DFT results

Q: What does optB88-vdW//rev-vdW-DF2 give for the dissociation of adsorbed MoOI into adsorbed MoI and O on Mo(111) (remark: this method puts whole depositions too far uphill)?
A: The ΔrE for separately adsorbed species is 0.26 eV.

Task: estimate the r²SCAN+rVV10 result for the reaction MoCl5 → MoCl4* + Cl* at a full inhibitor layer of methanesulfonic acid (bound by MeSO3H → CH3SO3* + ½ H2; 6.1 per nm²), less one molecule per cell, on W(110) (clean surface) (slab cell with a surface area of 1.48 nm²) (remark: not checked against measurements; the inhibitors move aside, over an unknown barrier).
Answer: reaction energy to the adsorbed products, relative to the separated reactants -2.10 eV

Q: What does RPBE//rev-vdW-DF2 give for the reaction Ru(EtCp)(dmpd)* + O* → Ru(EtCp)* + CH3C(CH2)CHC(CH2)(CH3)O* on Ru(10-15) (dmpd: 2,4-dimethylpentadienyl) (remark: this method puts whole depositions too far uphill)?
A: The ΔrE for separately adsorbed species is -0.12 eV.

Q: What does rev-vdW-DF2 give for EtCp–SiCl bond cleavage in adsorbed cyclo[C(CH₂CH₃)(SiCl)CHCHCHCH] on Si-terminated CoSi₂(111) (both fragments adsorbed) (remark: not checked against measurements)?
A: The ΔrE for separately adsorbed species is -0.22 eV.